| formula | space group | case | theory | density of electronic states g(E) within roughly 0.4 eV on either side of the Fermi level [states/eV per atom] |
|---|---|---|---|---|
| ordered InAs<sub>0.25</sub>Sb<sub>0.75</sub> | No. 2 | sulfur at the arsenic position, sublattice concentration 1/4 | GGA-PBEsol | 0.519 |